First-principles data

According to r2SCAN+rVV10 and r2SCAN, orthorhombic Zn(NH3)CO3 in Pna21 has a Froehlich coupling parameter of the electron polaron of 2.81, a polaron binding energy for electrons of 148 meV, a m*_pol (electron) of 1.1 mₑ, a hole Fröhlich parameter αh of 7.14 and an averaged LO-phonon energy ELO of 51 meV.